Computed values

Task: estimate the r2SCAN with spin–orbit coupling result for n-type carriers in BaS5Sr4 [Immm, no. 71].
Answer: thermopower at 600 K for a doping level of 1e+18 cm⁻³ -587 μV/K, thermopower at 600 K for a doping level of 1e+19 cm⁻³ -389 μV/K, thermopower at 600 K for a doping level of 1e+20 cm⁻³ -199 μV/K and thermopower at 600 K for a doping level of 1e+21 cm⁻³ -65 μV/K

Q: What does r2SCAN with spin–orbit coupling give for electrons in Zn3SeS2 [Cc]?
A: The thermopower at 600 K for a doping level of 1e+18 cm⁻³ is -360 μV/K, the thermopower at 600 K for a doping level of 1e+19 cm⁻³ is -175 μV/K and the thermopower at 600 K for a doping level of 1e+20 cm⁻³ is -55 μV/K.